Calculated properties

BiSb<sub>3</sub>Se<sub>8</sub> (No. 1) / DFT (LDA) (remark: doubtful: it includes the strain energy of another functional's geometry) / E<sub>mix</sub> (ref. SbSe<sub>2</sub> and BiSe<sub>2</sub>, both C2/m): 0.626 meV per atom